r2SCAN+rVV10//rev-vdW-DF2 run on HCOOH* dissociation to HCOO* and H* on the Ru(0001) surface at a Cp precoverage of 1.3 nm⁻², periodic surface cell of 1.59 square nanometres (remark: not checked against measurements) finished: reaction energy relative to isolated adsorbed species, without coadsorbate interactions = -1.39 eV
RPBE//rev-vdW-DF2 run on the reaction MoOF4* → MoOF3* + F* on Mo(110) precovered with 10.7 O per nm², 1.12 nm² cell (remark: this method puts whole depositions too far uphill; the layer rearranges into a higher form than its reference, and a lower one may exist; an adsorbed state may be short-lived; the layer has a lower arrangement that the search missed) finished: reaction energy relative to isolated adsorbed species, without coadsorbate interactions = -0.71 eV
RPBE//r2SCAN+rVV10 run on hydroxylated β-Ga2O3(010), with 5.8 terminal OH and 5.8 bridging OH per nm², reaction O-GaEt2* + O3 → O-GaEt(CH2CH2-OOOH)* (oxidant's insertion; following O-H* + GaEt3 → O-GaEt2* + C2H6; the grafted Ga is bonded to one O and one OH of the surface), 1.37 nm² cell (remark: not checked against measurements) finished: overall reaction energy, from the separated reactants to the product = -1.21 eV, energy of the product at the best site found, relative to the separated reactants = -1.55 eV
r2SCAN+rVV10//rev-vdW-DF2 run on reaction HfCp2(NH)Cl* → HfCp2(NH)* + Cl* on Hf/N-terminated HfN(100) (remark: this method puts whole depositions too far uphill; an adsorbate's ring lies on the surface, and has nearly left its metal) finished: reaction energy relative to isolated adsorbed species, without coadsorbate interactions = -0.60 eV
optB88-vdW//rev-vdW-DF2 run on formation of C2H6* and Al* from Al(C2H5)* and H* on the Al-terminated Ni2Al3 (10-11) facet (remark: this method puts whole depositions too far uphill) finished: reaction energy relative to isolated adsorbed species, without coadsorbate interactions = 0.20 eV
optB88-vdW//rev-vdW-DF2 run on the reaction HCOO* → CO2* + H* on Pt(111) (remark: not checked against measurements) finished: reaction energy relative to isolated adsorbed species, without coadsorbate interactions = -0.33 eV
optB88-vdW//rev-vdW-DF2 run on Al(CH3CH(CH2)CH3)Cl* → Al(CH3CH(CH2)CH3)* + Cl* on Al-terminated NiAl(100) (remark: this method puts whole depositions too far uphill) finished: reaction energy relative to isolated adsorbed species, without coadsorbate interactions = -0.54 eV
HSE06-D3(BJ)//r2SCAN+rVV10 run on otherwise H-covered Ge(001)-2×1, reaction SnH2* → Sn* + H2(g) (elimination from an adsorbed fragment; the group's H leaves with one of its own H atoms) bridging neighbouring atoms of two dimers in one row (Ge and Ge), 2.56 nm² cell (remark: not checked against measurements) finished: overall reaction energy, products separated = 0.07 eV, reaction energy, final state = products on the surface before desorption = 0.37 eV
ωB97M-V//r2SCAN+rVV10 run on F-terminated bixbyite In2O3(111) (3.4 F nm⁻²), ligand transfer F* + SnCl4 → Cl* + SnFCl3, which hands Cl to a top In atom (originally bonded to 3 O and 3 F), in-plane supercell area: 1.78 nm2 (remark: not checked against measurements) finished: net reaction energy including product desorption, relative to the separated reactants = -0.07 eV, ΔE from separated reactants to adsorbed products, prior to desorption = -1.41 eV, E_des of the gaseous product = 1.34 eV
RPBE//rev-vdW-DF2 run on SiH4* → SiH3* + H* over Si-terminated CoSi2(111) in the presence of 1.8 PF3 per nm², periodic surface cell of 1.12 square nanometres (remark: not checked against measurements) finished: reaction energy relative to isolated adsorbed species, without coadsorbate interactions = -0.68 eV
rev-vdW-DF2 on r2SCAN+rVV10 geometries run on non-crystalline SiO2 of normal mass density from a bond-switching simulation, reaction Si-O + HBr → Si-Br + H-O of one molecule with one Si-O bond, at a typical Si–O–Si linkage of 147°, breaking bond 1.6 Å, target Si bonded to 4 O, leaving O to 2 Si (remark: the same calculation in r2SCAN+rVV10 missed its lab check on reaction energies; the glass is a bond-switching model; the attacked bond doesn't fully break) finished: overall reaction energy from the free gas molecule and guest-free glass to the product (negative if downhill) = 1.54 eV
optB88-vdW//rev-vdW-DF2 run on the reaction MoO(OH)Br2* → MoO2Br2* + H* on Mo/Si-terminated tetragonal MoSi2(110) (remark: this method puts whole depositions too far uphill) finished: reaction energy relative to isolated adsorbed species, without coadsorbate interactions = -0.04 eV